Computed values

[r²SCAN] HfPd2Zn3 (space group P4mm): ħω_p (intraband, unscreened) = 4.91 eV, smallest principal Drude plasma energy ħω_p = 3.98 eV, lowest volume plasmon energy Ep = 12.18 eV, quasi-static Q_LSPR (−ε1/ε2) at 633 nm = 0.53, solar absorptivity of the opaque material = 35 %, visible light transmission (VLT) through a 10 nm film = 35 %
[r²SCAN] Y6TeSe2S3 (space group C2/m): ħω_p (intraband, unscreened) = 3.22 eV, smallest principal Drude plasma energy ħω_p = 1.94 eV, lowest volume plasmon energy Ep = 17.08 eV, quasi-static Q_LSPR (−ε1/ε2) at 633 nm = 0.63, solar absorptivity of the opaque material = 43 %, visible light transmission (VLT) through a 10 nm film = 51 %
[r²SCAN] magnesium zirconium antimonide MgZrSb (space group I4/mmm): ħω_p (intraband, unscreened) = 4.37 eV, smallest principal Drude plasma energy ħω_p = 1.26 eV, lowest volume plasmon energy Ep = 15.70 eV, solar absorptivity of the opaque material = 53 %, visible light transmission (VLT) through a 10 nm film = 40 %, spectral width of the indefinite-permittivity range = 0.71 eV
[r²SCAN] Cu2AsS3 (space group Cmc21): ħω_p (intraband, unscreened) = 2.38 eV, smallest principal Drude plasma energy ħω_p = 1.89 eV, lowest volume plasmon energy Ep = 8.92 eV, solar absorptivity of the opaque material = 71 %, visible light transmission (VLT) through a 10 nm film = 71 %, spectral width of the indefinite-permittivity range = 0.00 eV
[r²SCAN] YScAg2 (space group P4/mmm): ħω_p (intraband, unscreened) = 4.90 eV, smallest principal Drude plasma energy ħω_p = 4.78 eV, lowest volume plasmon energy Ep = 11.27 eV, quasi-static Q_LSPR (−ε1/ε2) at 633 nm = 0.42, solar absorptivity of the opaque material = 40 %, visible light transmission (VLT) through a 10 nm film = 50 %
[r²SCAN] Ba-Pd-In-Sn compound BaPd4In2Sn (space group R-3m): ħω_p (intraband, unscreened) = 5.08 eV, smallest principal Drude plasma energy ħω_p = 3.28 eV, lowest volume plasmon energy Ep = 10.84 eV, quasi-static Q_LSPR (−ε1/ε2) at 633 nm = 0.70, solar absorptivity of the opaque material = 35 %, visible light transmission (VLT) through a 10 nm film = 42 %
[r²SCAN] lanthanum iridium gallium germanide La2Ir4Ga3Ge (space group P-4m2): ħω_p (intraband, unscreened) = 3.67 eV, smallest principal Drude plasma energy ħω_p = 2.57 eV, lowest volume plasmon energy Ep = 13.67 eV, quasi-static Q_LSPR (−ε1/ε2) at 633 nm = 0.09, solar absorptivity of the opaque material = 43 %, visible light transmission (VLT) through a 10 nm film = 24 %
[r²SCAN] La2SiBC (space group P21/m): ħω_p (intraband, unscreened) = 2.75 eV, smallest principal Drude plasma energy ħω_p = 2.02 eV, lowest volume plasmon energy Ep = 13.10 eV, solar absorptivity of the opaque material = 56 %, visible light transmission (VLT) through a 10 nm film = 40 %, spectral width of the indefinite-permittivity range = 0.00 eV
[r²SCAN] strontium silver gallium silicide SrAgGa2Si (space group Imm2): ħω_p (intraband, unscreened) = 4.51 eV, smallest principal Drude plasma energy ħω_p = 3.44 eV, lowest volume plasmon energy Ep = 13.30 eV, solar absorptivity of the opaque material = 44 %, visible light transmission (VLT) through a 10 nm film = 20 %, spectral width of the indefinite-permittivity range = 0.00 eV
[r²SCAN] barium copper arsenide Ba3Cu4As4 (space group C2/m): ħω_p (intraband, unscreened) = 1.87 eV, smallest principal Drude plasma energy ħω_p = 0.66 eV, lowest volume plasmon energy Ep = 11.99 eV, solar absorptivity of the opaque material = 61 %, visible light transmission (VLT) through a 10 nm film = 36 %, spectral width of the indefinite-permittivity range = 0.35 eV
[r²SCAN] Mg-Ag-Au compound Mg3AgAu (space group C2/m): ħω_p (intraband, unscreened) = 7.18 eV, smallest principal Drude plasma energy ħω_p = 6.98 eV, lowest volume plasmon energy Ep = 8.99 eV, quasi-static Q_LSPR (−ε1/ε2) at 633 nm = 1.5, solar absorptivity of the opaque material = 18 %, visible light transmission (VLT) through a 10 nm film = 24 %
[r²SCAN] gold arsenide AuAs (space group P42/mmc): ħω_p (intraband, unscreened) = 3.93 eV, smallest principal Drude plasma energy ħω_p = 3.71 eV, lowest volume plasmon energy Ep = 0.83 eV, interband threshold energy Eib = 0.93 eV, width Δ(ħω) of the transparency band above the plasmon = 0.10 eV, solar absorptivity of the opaque material = 51 %
[r²SCAN] Sc3ZrP3 (space group P213): ħω_p (intraband, unscreened) = 1.72 eV, lowest volume plasmon energy Ep = 17.89 eV, quasi-static Q_LSPR (−ε1/ε2) at 633 nm = 0.09, solar absorptivity of the opaque material = 49 %, visible light transmission (VLT) through a 10 nm film = 41 %, average imaginary part of the interband relative permittivity (800–2500 nm) = 34
[r²SCAN] Sr2Pt6Ge3 (space group P-62m): ħω_p (intraband, unscreened) = 3.35 eV, smallest principal Drude plasma energy ħω_p = 3.07 eV, lowest volume plasmon energy Ep = 13.25 eV, solar absorptivity of the opaque material = 45 %, visible light transmission (VLT) through a 10 nm film = 26 %, spectral width of the indefinite-permittivity range = 0.00 eV
[r²SCAN] Sc-Rh-Sn compound Sc3Rh4Sn (space group R-3m): ħω_p (intraband, unscreened) = 3.59 eV, lowest volume plasmon energy Ep = 12.68 eV, solar absorptivity of the opaque material = 48 %, visible light transmission (VLT) through a 10 nm film = 37 %, spectral width of the indefinite-permittivity range = 0.00 eV, average imaginary part of the interband relative permittivity (800–2500 nm) = 34
[r²SCAN] Hf-Ru-In compound Hf5Ru6In (space group Immm): ħω_p (intraband, unscreened) = 3.69 eV, smallest principal Drude plasma energy ħω_p = 3.52 eV, lowest volume plasmon energy Ep = 15.06 eV, solar absorptivity of the opaque material = 49 %, visible light transmission (VLT) through a 10 nm film = 22 %, spectral width of the indefinite-permittivity range = 0.00 eV
[r²SCAN+rVV10] Ba2TeSe3 (space group Immm): ħω_p (intraband, unscreened) = 4.10 eV, smallest principal Drude plasma energy ħω_p = 0.16 eV, lowest volume plasmon energy Ep = 2.74 eV, interband threshold energy Eib = 1.71 eV, width Δ(ħω) of the transparency band above the plasmon = 0.00 eV, solar absorptivity of the opaque material = 59 %
[r²SCAN] Ca-Pt-Al-Sn compound Ca3PtAl3Sn2 (space group P-62m): ħω_p (intraband, unscreened) = 3.38 eV, smallest principal Drude plasma energy ħω_p = 3.09 eV, lowest volume plasmon energy Ep = 13.39 eV, solar absorptivity of the opaque material = 47 %, visible light transmission (VLT) through a 10 nm film = 22 %, spectral width of the indefinite-permittivity range = 0.00 eV
[r²SCAN] Nb3SnB2 (space group P63/mmc): ħω_p (intraband, unscreened) = 4.11 eV, smallest principal Drude plasma energy ħω_p = 3.14 eV, lowest volume plasmon energy Ep = 19.64 eV, solar absorptivity of the opaque material = 47 %, visible light transmission (VLT) through a 10 nm film = 22 %, spectral width of the indefinite-permittivity range = 0.00 eV
[r²SCAN] ZrZn2Ga (space group P4/mmm): ħω_p (intraband, unscreened) = 5.05 eV, smallest principal Drude plasma energy ħω_p = 4.65 eV, lowest volume plasmon energy Ep = 14.90 eV, solar absorptivity of the opaque material = 48 %, visible light transmission (VLT) through a 10 nm film = 25 %, spectral width of the indefinite-permittivity range = 0.00 eV
[r²SCAN] Er-Cu-Sn compound Er3Cu4Sn4 (space group Immm): ħω_p (intraband, unscreened) = 3.22 eV, smallest principal Drude plasma energy ħω_p = 2.56 eV, lowest volume plasmon energy Ep = 14.34 eV, solar absorptivity of the opaque material = 49 %, visible light transmission (VLT) through a 10 nm film = 24 %, spectral width of the indefinite-permittivity range = 0.00 eV
[r²SCAN] zirconium ruthenium iridium boride ZrRu2IrB (space group P4/mmm): ħω_p (intraband, unscreened) = 4.09 eV, smallest principal Drude plasma energy ħω_p = 3.67 eV, lowest volume plasmon energy Ep = 13.92 eV, solar absorptivity of the opaque material = 51 %, visible light transmission (VLT) through a 10 nm film = 23 %, spectral width of the indefinite-permittivity range = 0.00 eV
[r²SCAN] Ag12Zn3Al (space group P4/mmm): ħω_p (intraband, unscreened) = 7.63 eV, smallest principal Drude plasma energy ħω_p = 7.38 eV, quasi-static Q_LSPR (−ε1/ε2) at 633 nm = 2.4, solar absorptivity of the opaque material = 14 %, visible light transmission (VLT) through a 10 nm film = 39 %, spectral width of the indefinite-permittivity range = 0.00 eV
[r²SCAN] yttrium gallium silicide Y5Ga2Si2 (space group Cmce): ħω_p (intraband, unscreened) = 2.19 eV, smallest principal Drude plasma energy ħω_p = 1.91 eV, lowest volume plasmon energy Ep = 14.00 eV, solar absorptivity of the opaque material = 49 %, visible light transmission (VLT) through a 10 nm film = 32 %, spectral width of the indefinite-permittivity range = 0.00 eV
[r²SCAN] Ba-La-Ga compound BaLaGa (space group P4/nmm): ħω_p (intraband, unscreened) = 1.69 eV, smallest principal Drude plasma energy ħω_p = 0.85 eV, lowest volume plasmon energy Ep = 9.44 eV, solar absorptivity of the opaque material = 45 %, visible light transmission (VLT) through a 10 nm film = 25 %, spectral width of the indefinite-permittivity range = 0.00 eV
[r²SCAN] Ce-Rh-Be compound Ce2Rh3Be (space group R-3m): ħω_p (intraband, unscreened) = 2.98 eV, smallest principal Drude plasma energy ħω_p = 2.60 eV, lowest volume plasmon energy Ep = 13.81 eV, solar absorptivity of the opaque material = 40 %, visible light transmission (VLT) through a 10 nm film = 14 %, spectral width of the indefinite-permittivity range = 0.00 eV
[r²SCAN+rVV10] La6GeP2Te3 (space group C2/m): ħω_p (intraband, unscreened) = 3.19 eV, smallest principal Drude plasma energy ħω_p = 2.73 eV, lowest volume plasmon energy Ep = 14.31 eV, solar absorptivity of the opaque material = 68 %, visible light transmission (VLT) through a 10 nm film = 57 %, spectral width of the indefinite-permittivity range = 0.00 eV
[r²SCAN] Sr2Pd4Bi3As (space group P-4m2): ħω_p (intraband, unscreened) = 3.85 eV, smallest principal Drude plasma energy ħω_p = 1.77 eV, lowest volume plasmon energy Ep = 10.99 eV, quasi-static Q_LSPR (−ε1/ε2) at 633 nm = 0.75, solar absorptivity of the opaque material = 40 %, visible light transmission (VLT) through a 10 nm film = 54 %
[r²SCAN] Mg-In-Bi compound MgIn9Bi2 (space group P4/mmm): ħω_p (intraband, unscreened) = 6.54 eV, smallest principal Drude plasma energy ħω_p = 5.71 eV, lowest volume plasmon energy Ep = 11.20 eV, quasi-static Q_LSPR (−ε1/ε2) at 633 nm = 1.6, solar absorptivity of the opaque material = 15 %, visible light transmission (VLT) through a 10 nm film = 13 %
[r²SCAN] hafnium cobalt germanide Hf2CoGe2 (space group C2/m): ħω_p (intraband, unscreened) = 3.04 eV, smallest principal Drude plasma energy ħω_p = 2.37 eV, lowest volume plasmon energy Ep = 18.86 eV, solar absorptivity of the opaque material = 48 %, visible light transmission (VLT) through a 10 nm film = 25 %, spectral width of the indefinite-permittivity range = 0.00 eV
[r²SCAN] L10 iron platinum (space group P4/mmm): ħω_p (intraband, unscreened) = 6.93 eV, smallest principal Drude plasma energy ħω_p = 6.75 eV, solar absorptivity of the opaque material = 38 %, visible light transmission (VLT) through a 10 nm film = 15 %, spectral width of the indefinite-permittivity range = 0.00 eV, average imaginary part of the interband relative permittivity (800–2500 nm) = 13
[r²SCAN] lanthanum yttrium silicide La2YSi2 (space group P4/mbm): ħω_p (intraband, unscreened) = 1.99 eV, smallest principal Drude plasma energy ħω_p = 1.89 eV, lowest volume plasmon energy Ep = 13.19 eV, solar absorptivity of the opaque material = 49 %, visible light transmission (VLT) through a 10 nm film = 28 %, spectral width of the indefinite-permittivity range = 0.00 eV